First-principles data

atomic O on the bare (1̄11) surface of monoclinic ZrO₂, coverage 0.75 per nm² / r2SCAN+rVV10 / net Bader charge on the adsorbate -0.63 e / vacuum level shift on adsorption 0.07 eV / magnitude of the adsorbate's Hirshfeld spin moment 0.00 μB
MeOH adsorbed on bare RuAl(110), coverage 1.00 per nm², intact / r2SCAN+rVV10 / net Bader charge on the adsorbate 0.02 e / work function change on adsorption -0.79 eV
1,3-dimethylimidazol-2-ylidene adsorbed on dried amorphous SiO2, with strained, exposed Si and 1.4 free OH per nm², coverage 0.69 per nm², intact / r2SCAN+rVV10 (remark: one small patch, and a learned potential made the glass; the surface is metastable, as it has a lower form) / net Bader charge on the adsorbate 0.10 e / vacuum level shift on adsorption -1.47 eV
CH₃C(CH₃)N on Mo(321) / rev-vdW-DF2 / net Bader charge on the adsorbate -1.00 e / work function change on adsorption (one adsorbate per 1.11 nm²) -0.27 eV / highest harmonic wavenumber of the adsorbate 2999 cm-1
atomic C adsorbed on Co/Si-terminated CoSi(100) / rev-vdW-DF2 (remark: the surface itself rearranges) / net Bader charge on the adsorbate -1.89 e / work function change on adsorption (one adsorbate per 1.17 nm²) 0.02 eV / highest harmonic wavenumber of the adsorbate 859 cm-1
H2S adsorbed on a free monolayer of MoS2, with one top S in 16 missing, coverage 0.72 per nm², intact / r2SCAN+rVV10 / net Bader charge on the adsorbate -0.25 e / vacuum level shift on adsorption -0.25 eV
hydroxylated monoclinic HfO₂(1̄11) (2.3 terminal OH and 2.3 bridging OH per nm²) with adsorbed TaF₅, coverage 0.76 per nm², intact / r2SCAN+rVV10 (remark: partly dissociated, with a bond stretched by over 18%; distant slab atoms move, so it may depend on the cell's size; a bond of the surface opens) / net Bader charge on the adsorbate -0.36 e / vacuum level shift on adsorption 0.39 eV
CCHC* on Al-terminated Al₃Ti(110) / rev-vdW-DF2 / net Bader charge on the adsorbate -3.37 e / work function change on adsorption (one adsorbate per 1.4 nm²) 0.03 eV / highest harmonic wavenumber of the adsorbate 2861 cm-1
N(CH3)2 adsorbed on Si-terminated NbSi2(10-12) / rev-vdW-DF2 / net Bader charge on the adsorbate -0.72 e / work function change on adsorption (one adsorbate per 1.53 nm²) -0.52 eV / highest harmonic wavenumber of the adsorbate 3022 cm-1
Ta((CH3)3CN)(N(CH3)2)3(NH2) adsorbed on N-terminated ε-TaN(10-11) / rev-vdW-DF2 / net Bader charge on the adsorbate -0.64 e / work function change on adsorption (one adsorbate per 1.96 nm²) -0.83 eV / highest harmonic wavenumber of the adsorbate 3405 cm-1
SiC* on Si-terminated NiSi₂(111) / rev-vdW-DF2 / net Bader charge on the adsorbate -0.96 e / work function change on adsorption (one adsorbate per 1.15 nm²) 0.04 eV / highest harmonic wavenumber of the adsorbate 1035 cm-1
cyclic adsorbate cyclo[CH(O)CHCHCHCHCH] on a Ru(0001) slab / rev-vdW-DF2 / net Bader charge on the adsorbate -0.79 e / work function change on adsorption (one adsorbate per 1.02 nm²) -0.76 eV / highest harmonic wavenumber of the adsorbate 3058 cm-1